Calculated properties

At the r2SCAN+rVV10 on r2SCAN geometries level, one impact of a neutral 75 eV Ar atom on bare Mo(110) (incident along the normal, aimed at a point 0.1 Å from the highest Mo atom, on a line that passes 0.10 Å from Mo at the top and 1.47 Å from Mo 2.1 Å below the top, slab at 0 K, at the moment of the greatest force on the projectile) (remark: not checked against measurements; one trajectory, not a mean) shows a potential energy (relative to the slab at rest and the projectile far away) of 54.02 eV. At the harmonic transition-state theory on optB88-vdW//rev-vdW-DF2 level, the elementary step BHN(C(CH₃)(NCH₃))(CH₃)* → BH* + Me-amd* on the (0001) surface of cobalt (Me-amd: N,N'-dimethylacetamidinate) (remark: the same calculation in rev-vdW-DF2 missed its lab check on barriers) shows a log10 of the forward rate constant in s⁻¹ (200 °C) of 5.3, a log10 of the forward rate constant in s⁻¹ (300 °C) of 6.9, a log10 of the forward rate constant in s⁻¹ (400 °C) of 8.0 and a log10 of the backward rate constant in s⁻¹ (300 °C, per site at unit coverages) of 9.3. According to r2SCAN+rVV10//rev-vdW-DF2, O₃ adsorbed on Ir(111) precovered with hexafluoroacetylacetonate at 1.9 per nm² (1.61 nm² cell, hfac: hexafluoroacetylacetonate) (remark: the same calculation in rev-vdW-DF2 missed its lab check on clean surfaces; the layer rearranges into a higher form than its reference, and a lower one may exist; an adsorbed state may be short-lived; it may split as it lands; the clean surface was searched harder than the layer; the clean surface's cell may differ in width) has a change in adsorption energy from the clean surface (positive if weaker) of 0.04 eV. At the harmonic transition-state theory on RPBE//rev-vdW-DF2 level, the reaction Mo(C6H6)* → Mo(cyclo[CCHCHCHCHCH])* + H* on Si-terminated Mo5Si3(110) shows a log10 of the forward rate constant in s⁻¹ (200 °C) of -5.3, a log10 of the forward rate constant in s⁻¹ (300 °C) of -2.2, a log10 of the forward rate constant in s⁻¹ (400 °C) of 0.0 and a log10 of the backward rate constant in s⁻¹ (300 °C, per site at unit coverages) of 5.7. At the binary-encounter-Bethe (BEB) theory on G0W0 levels//ωB97X-D3(BJ) level, gaseous RhCp(NMe3) (name: (cyclopentadienyl)(trimethylamine)rhodium) (remark: not checked against measurements) shows a peak total electron-impact ionization cross section of 34.2 Å² and an electron energy at the peak of the ionization cross section of 70 eV. At the HSE06 hybrid DFT level, cobalt incorporated on the titanium sublattice in tetragonal SrTiO₃ (I4/mcm) (charge -1, spin 2, about C1 symmetry, nucleus: Ti with 6 O at 1.87 to 2.06 Å, 3.88 Å from the atom with the most spin) (remark: hardly checked against measurements for such a metal; the ground state is unsure; some of the distortion may be the host's own) shows an isotropic ⁴⁷Ti hyperfine coupling a of -1.55 MHz and an axial ⁴⁷Ti hyperfine coupling b (A∥ = a + 2b) of -0.25 MHz. At the rev-vdW-DF2 level, AlH3(N(CH3)3) adsorbed on Al-terminated RuAl(100) precovered with 7.4 CO per nm² (1.07 nm² cell) shows a shortest bond from adsorbate Al to surface Al of 2.63 Å, a shortest bond from adsorbate Al to surface Ru of 2.79 Å, a shortest bond from adsorbate H to surface Al of 1.74 Å, a Al-N bond length within the adsorbate of 2.09 Å, a C-N bond length within the adsorbate of 1.49 Å and a longest Al-H bond length within the adsorbate of 1.81 Å. According to rev-vdW-DF2, the band of the bend of OH bonded to Si (mixed with the Si-O stretch of OH bonded to Si; motion of the slab's own bonds; 2 modes per cell) at the reacting site before the step O-H* + Mo(NMe2)4 → O-Mo(NMe2)3* + HNMe2 on (101) surface of α-cristobalite SiO₂ with 4.9 Q³ silanols/nm² (1.6 nm² cell) (remark: not checked against measurements) has an infrared intensity (per cell, field normal to the surface) of 15 km/mol. According to HSE06 hybrid DFT, Mn on In's site in bixbyite In2O3 (Ia-3) (on the In site with 6 O neighbours at a mean 2.19 Å, net spin 3 μB at charge +1 and 4 μB at charge 0, in a metastable form at charge +1) (remark: the host also self-traps holes; such energies were too low in their lab check) has a vertical emission energy if radiative (hole capture at charge 0) of 0.36 eV. According to HISS, V_Al near the interface of coherently strained Al₀.₅Ga₀.₅N on GaN(0001) (6.0 Å into the Al0.5Ga0.5N from interface 2, the N face, (000-1), of GaN against Al0.5Ga0.5N, at a site bonded to 4 N) (remark: one site in one model; the same calculation in HSE06 missed its lab check) has an effective correlation energy U (charge -1) of 0.57 eV and an effective correlation energy U (charge -2) of 0.34 eV. According to r2SCAN meta-GGA, Bi on Si's site next to Bi on Si's site in diamond cubic Si (Fd-3m) (net spin 1 μB at charge +1 and 0 μB at charge 0) (remark: one charge is never the lowest (negative U); it has rearranged away from the named sites; the pair isn't bound at some charges; one vibration describes it poorly; such values missed their lab check) has a Huang Rhys factor (charge +1, from the geometry of charge 0) of 50, an effective phonon energy (charge +1, along the +1/0 configuration coordinate) of 7 meV, an effective phonon energy (charge 0, along the +1/0 configuration coordinate) of 7 meV and an emission width at 0 K (hole capture at charge 0) of 0.08 eV. According to r2SCAN meta-GGA, an O atom (bonded to 3 Ga; 2.83 Å from the defect) at an O vacancy holding one H (charge -1; as H on metal; the missing O was bonded to 3 Ga; nearest metals Ga at 1.6 Å, Ga at 1.7 Å, Ga at 2.2 Å, Ga at 3.2 Å and Ga at 3.3 Å) in amorphous Ga-Zn-O with Ga:Zn = 5:1 (remark: not checked against measurements; a learned potential made the glass; metals trap two of the electrons; without the cell's charged background, about 0.2 eV higher per unit of positive charge; with the core hole its sign may differ) has an initial-state O 1s binding-energy shift (relative to its element's mean in the defect-free film) of 0.31 eV and an initial-state O 1s binding-energy shift (relative to the same atom without the defect) of -0.09 eV. At the DD-r2SCAN level, Cu on Zn's site next to Ga on Zn's site in wurtzite ZnO (P63mc) (in its lowest form at each charge) (remark: not checked against measurements) shows a relaxation volume (charge +1, Fermi level at the valence band top) of 0.7 Å³, a relaxation volume (charge +1, Fermi level at the conduction band bottom) of 3.2 Å³, a slope of the formation energy with tensile biaxial strain in the (001) plane (charge +1, Fermi level at the valence band top) of -45 meV/%, a slope of the formation energy with tensile strain under uniaxial stress along [100] (charge +1, Fermi level at the valence band top, minimum over orientations) of -20 meV/% and a slope of the formation energy with tensile strain under uniaxial stress along [100] (charge +1, Fermi level at the valence band top, maximum over orientations) of -7 meV/%. According to PBEsol on r2SCAN geometries, an Pd atom inserted into amorphous Ta₂N (relaxed from the largest voids, mean over sites) (remark: the same calculation in r2SCAN missed its lab check; a learned potential made the glass; other atoms move most in some hops; the glass settled further at some sites; single hops understate the barrier to diffusion) has a solution energy at the easiest hop's saddle (against bulk Pd) of 1.24 eV. According to HSE06 hybrid DFT, vanadium incorporated on the zirconium sublattice in monoclinic ZrO₂ (P2₁/c) (charge -2, spin 3/2, about C1 symmetry, nucleus: O with 2 Zr at 1.99 to 2.08 Å and 1 V at 2.17 Å, 2.17 Å from the atom with the most spin) has an isotropic ¹⁷O hyperfine coupling a of 2.87 MHz, an axial ¹⁷O hyperfine coupling b (A∥ = a + 2b) of -0.15 MHz, a quadrupole coupling eQVzz/h of ¹⁷O of -0.86 MHz, a field-gradient asymmetry η of 0.45, a net spin on the atom (in its Voronoi cell) of 0.029 electrons and a net s spin on the atom (in its PAW sphere) of -0.001 electrons. At the DD-PBE0 on HSE06 geometries level, a gallium-on-arsenic antisite defect neighboring a gallium-on-arsenic antisite defect in GaAs (charge -1, spin 1/2, about C1 symmetry, nucleus: Ga with 3 As at 2.45 to 2.53 Å and 1 Ga at 2.54 Å, 2.54 Å from the atom with the most spin) (remark: sensitive to the k-mesh) shows a net spin on the atom (in its Voronoi cell) of 0.039 electrons. According to HSE06-D3(BJ)//r2SCAN+rVV10 with a ωB97M-V cluster correction, the etch step (*N)2(*NH)Si(CF3) + HF(g) → (*N)2(*NH)SiF + CHF3(g) (HF replacing CF3) on β-phase Si₃N₄ (0001) surface functionalized with NH₂ at 6.0 groups/nm² and NH at 6.0 groups/nm² (1.50 nm² cell) (remark: not checked against measurements) has an adsorption energy before reaction (negative if bound) of -0.55 eV, a reaction energy (from the separated reactants to the separated products) of -1.78 eV, a reaction energy (from the separated reactants to the adsorbed products, before desorption) of -2.07 eV and a desorption energy of the gaseous product of 0.29 eV. At the r2SCAN meta-GGA level, an O atom (bonded to 2 In and 2 Zn; 1.93 Å from the defect) at an O vacancy (charge +2; the missing O was bonded to 3 In and 1 Zn; nearest metals In at 2.0 Å, Zn at 2.3 Å, In at 2.4 Å, In at 2.7 Å and In at 3.5 Å) in amorphous In-Zn oxide (In:Zn = 1:3) (remark: such values missed their lab check; a learned potential made the glass; includes a lasting rearrangement of the glass) shows a quadrupole coupling C_Q of ¹⁷O of -2.15 MHz and a field-gradient asymmetry η of 0.50. According to HSE06 hybrid DFT, the arsenic vacancy near the interface between Al₂O₃ and Ga-terminated GaAs(001) (1.7 Å into the GaAs from interface 1, the upper cation-terminated (001) face of GaAs against Al2O3, at a site bonded to 4 Ga) (remark: one site in one model; the defect moves or rebonds away from this site) has a net spin moment (charge state 0) of 1 μB, a shortest distance across the vacancy, Ga-Ga (charge state 0) of 2.38 Å and a largest Hirshfeld spin of one atom, on As (charge state 0) of 0.18 μB. At the HSE06 on r2SCAN geometries level, an O atom (bonded to 4 Zn; 3.14 Å from the defect) at interstitial H (charge -1; as a hydroxyl; nearest metals In at 2.7 Å, Zn at 2.7 Å, Ga at 2.8 Å, Zn at 2.8 Å and Zn at 3.3 Å) in amorphous oxide with a metal composition of In:Ga:Zn = 5:1:6 (remark: such values missed their lab check; a learned potential made the glass; it may ionize in a larger cell; metals trap two of the electrons, and in HSE06 such forms are almost never as stable as charge +1) shows a quadrupole coupling C_Q of ¹⁷O of 3.25 MHz. At the LAK on r2SCAN geometries level, an O atom (bonded to 1 In, 1 Ga and 2 Zn at 1.84 to 2.26 Å) in amorphous oxide with a metal composition of In:Ga:Zn = 1:1:2 (defect-free, quenched sample 8) (remark: such values missed their lab check; a learned potential made the glass) shows a quadrupole coupling C_Q of ¹⁷O of -1.52 MHz. At the HSE06-D3(BJ)//r2SCAN+rVV10 level, the etch step (*N)(*O)2Si(NH2) + HF(g) + NH3(g) → (*N)(*O)2SiF + NH3(g) + NH3(g) (HF replacing NH2, with NH3 as the proton's relay) on amorphous Si2N2O with 1.7 NH2, 3.4 OH and 3.4 NH per nm² (at the Si that starts bonded to O at 1.63, O at 1.64, N at 1.71 and N at 1.72 Å, whose 1.71 Å bond breaks, 1.18 nm² cell) (remark: one patch of a glass that a learned potential made; one site of one small amorphous model; the surface is metastable, as it has a lower form) shows a computed gap of the thin slab with its surface states (before the step) of 5.19 eV, a highest occupied level of the slab (before the step, relative to vacuum) of -6.26 eV and a lowest unoccupied level of the slab (before the step, relative to vacuum) of -1.06 eV. According to LAK on r2SCAN geometries, an In atom (bonded to 5 O; 2.54 Å from the defect) at interstitial H (charge +1; as a hydroxyl; nearest metals In at 2.5 Å, In at 2.7 Å, Ga at 2.7 Å, In at 2.7 Å and In at 2.9 Å) in amorphous In-Ga-O with In:Ga = 2:1 (remark: such values missed their lab check, which had only other elements; a learned potential made the glass) has a quadrupole coupling C_Q of ¹¹⁵In of 259 MHz. According to PBEsol on HSE06 geometries, calcium incorporated on the gallium sublattice neighboring scandium incorporated on the gallium sublattice in GaN (charge 0, spin 1/2, about C1 symmetry, nucleus: Ga with 4 N at 1.92 to 1.99 Å, 1.99 Å from the atom with the most spin) has a quadrupole coupling eQVzz/h of ⁶⁹Ga of 17.5 MHz and a net spin on the atom (in its Voronoi cell) of 0.000 electrons.